Simulation summary

compound	space group	system	method	remark	result
calcite-type aluminum orthoborate	-	+3% isotropic strain within the (0001) plane	r2SCAN	without LO-TO splitting	ω_max(Γ) 1199 cm-1
rhombohedral Cd6HgTe7	#160	-	PET-OMat-S (machine-learned potential)	-	elastic stiffness coefficient c44 10.95 GPa; VRH Poisson's ratio 0.333; longitudinal sound velocity v_l (polycrystalline) 2.975 km s⁻¹; v_t (polycrystal) 1.488 km s⁻¹; Θ_D (elastic) 149.9 K